Ni-doped Σ11 (113)[1-10] symmetric tilt grain boundary in fcc Cu (1 solute atom per 0.85 nm²) was studied in DFT (PBEsol) (remark: only its sign in r2SCAN was checked against measurements), where its Rice-Wang change in work of separation per solute atom, solute at its most stable site on either fracture surface (negative if embrittling) equals -0.03 eV.
substitutional Ru on the Ni site at the Σ3 (112)[1-10] symmetric tilt grain boundary of CsCl-type NiAl (1 solute atom per 0.80 nm²) was studied in RPBE (remark: not checked against measurements), where its effect of solute on work of separation, per solute atom, Rice-Wang (positive = cohesion-enhancing, negative = embrittling), without solute rearrangement to other surface sites equals 0.58 eV.
Within DFT (PBEsol), W-site S at the symmetric tilt grain boundary with (112) boundary plane and [1-10] tilt axis in C11b WSi2 (1 solute atom per 0.82 nm²) (remark: not checked against measurements) is found to have a Rice-Wang change in work of separation per solute atom, solute at its most stable site on either fracture surface (negative if embrittling) of -2.82 eV.
Ru segregant at the Ti-terminated Rh(111)/TiN(111) coincidence interface (1 solute per 1.00 nm², 16:13 surface unit cell match, twist angle 13.9°, TiN strain -0.4% and -0.4%) was studied in DFT (r2SCAN) (remark: this method missed its lab check; an idealized interface, with no sites tried inside the TiN; the conductor would break within itself first), where its Rice-Wang embrittlement energy per solute atom, signed negative for embrittlers and positive for cohesion enhancers, solute ending up on the TiN fracture surface equals 0.13 eV and its change in work of separation per unit area, solute on the TiN fracture surface equals 0.02 J/m².
Mo-site Al at the symmetric tilt grain boundary with (114) boundary plane and [1-10] tilt axis in C11b MoSi2 (1 solute atom per 0.81 nm²) was studied in RPBE (remark: not checked against measurements; the fracture surfaces are metastable), where its Rice-Wang change in work of separation per solute atom, solute at its most stable site on either fracture surface (negative if embrittling) equals -2.00 eV.
Ge segregated at the Σ9 (114)[1-10] symmetric tilt grain boundary in bcc Mo (1 solute atom per 0.84 nm²) was studied in DFT (PBEsol) (remark: only its sign in r2SCAN was checked against measurements), where its Rice-Wang change in work of separation per solute atom, solute at its most stable site on either fracture surface (negative if embrittling) equals -1.15 eV.
manganese at the coincidence-lattice interface of ruthenium (0001) with the titanium-terminated (111) face of TiN (1 solute per 1.01 nm², 16:13 surface unit cell match, twist angle 13.9°, TiN strain 0.3% and 0.3%) was studied in DFT (PBEsol) (remark: the same calculation in r2SCAN missed its lab check; an idealized interface, with no sites tried inside the TiN; the conductor would break within itself first), where its Rice-Wang ΔW_sep per solute, solute retained on the cleaved Ru surface (< 0 embrittling) equals -0.05 eV.
Within r2SCAN+rVV10, As substituting for Si at the coincidence interface of C54 TiSi2(001) with two sheets of graphene (one solute atom per 0.59 nm², matched at 1:4 surface cells, rotated by 0.1°, graphene strained by -2.8% and -3.4%, with a the shortest axis and c the longest) (remark: the same calculation in r2SCAN missed its lab check; an idealized interface, with no sites tried inside the graphene) is found to have a Rice-Wang embrittlement energy per solute atom, signed negative for embrittlers and positive for cohesion enhancers, solute ending up on the TiSi2 fracture surface of 0.10 eV and a change in work of separation per unit area, solute on the TiSi2 fracture surface of 0.03 J/m².
Within RPBE, substitutional Cu on the Al site at the Σ3 (111)[1-10] symmetric tilt grain boundary of CsCl-type RhAl (1 solute atom per 0.61 nm²) (remark: not checked against measurements; the fracture surfaces are metastable) is found to have an effect of solute on work of separation, per solute atom, Rice-Wang (positive = cohesion-enhancing, negative = embrittling), without solute rearrangement to other surface sites of 0.36 eV.
Within DFT (r2SCAN), hcp Ru (10-11)[1-210] symmetric tilt grain boundary containing Mo (1 solute atom per 0.66 nm²) (remark: only its sign was checked against measurements) is found to have an effect of solute on work of separation, per solute atom, Rice-Wang (positive = cohesion-enhancing, negative = embrittling), without solute rearrangement to other surface sites of 0.37 eV and a Δ(2γ_int), solute left at its as-cleaved site of 0.09 J/m².
Within DFT (r2SCAN), an H interstitial at the Σ5 (310)/[001] symmetric tilt GB in Cu3Au-type Al3Sc (1 solute atom per 1.06 nm²) (remark: not checked against measurements) is found to have an effect of solute on work of separation, per solute atom, Rice-Wang (positive = cohesion-enhancing, negative = embrittling), without solute rearrangement to other surface sites of -0.20 eV, a Δ(2γ_int), solute left at its as-cleaved site of -0.03 J/m² and an interstitial-solute surface segregation energy, bulk Al3Sc reference, as-cleaved solute position (negative for favorable segregation) of -0.93 eV.
Within RPBE, Si segregant at the Al-terminated Rh(111)/α-Al2O3(0001) coincidence interface (1 solute per 0.75 nm², 3:1 surface unit cell match, twist angle 30°, Al2O3 strain -2.2% and -2.2%) (remark: the same calculation in r2SCAN missed its lab check; an idealized interface, with no sites tried inside the Al2O3; the cell's two interfaces act on each other across the thin layer) is found to have a Rice-Wang ΔW_sep per solute, solute retained on the cleaved Rh surface (< 0 embrittling) of -0.10 eV.
Ag at the coincidence boundary between Cu (111) and Ru (0001) (interfacial solute density of one atom per 0.72 nm², 13:12 surface cells in coincidence at 16.1°, ruthenium layer strained by -2.7% and -2.7%) was studied in DFT (r2SCAN) (remark: this method missed its lab check; an idealized interface, with no sites tried inside the Ru; the conductor would break within itself first), where its Rice-Wang ΔW_sep per solute, solute retained on the cleaved Ru surface (< 0 embrittling) equals -0.27 eV and its work of separation with solute minus that without, per area (solute on the Ru side of the fracture) equals -0.06 J/m².
H-doped Σ9 (221)[1-10] symmetric tilt grain boundary of fcc Rh (1 solute atom per 0.87 nm²) was studied in DFT (PBEsol) (remark: only its sign in r2SCAN was checked against measurements), where its Rice-Wang change in work of separation per solute atom, solute at its most stable site on either fracture surface (negative if embrittling) equals -0.49 eV.
Si substituting for Al at the coincidence interface of Al3Sc(111) with N-terminated WC-type TaN(0001) (one solute atom per 0.87 nm², matched at 1:4 surface cells, rotated by 0°, TaN strained by -1.6% and -1.6%) was studied in DFT (PBEsol) (remark: the same calculation in r2SCAN missed its lab check; an idealized interface, with no sites tried inside the TaN; the conductor would break within itself first; the fracture surfaces are metastable), where its Rice-Wang embrittlement energy per solute atom, signed negative for embrittlers and positive for cohesion enhancers, solute ending up on the Al3Sc fracture surface equals -0.39 eV.
Within RPBE, O at the coincidence interface of Cu(111) with N-terminated WC-type TaN(0001) (one solute atom per 0.66 nm², matched at 4:3 surface cells, rotated by 30°, TaN strained by -0.6% and -0.6%) (remark: the same calculation in r2SCAN missed its lab check; an idealized interface, with no sites tried inside the TaN; the fracture surfaces are metastable) is found to have a Rice-Wang ΔW_sep per solute, solute retained on the cleaved Cu surface (< 0 embrittling) of -1.39 eV.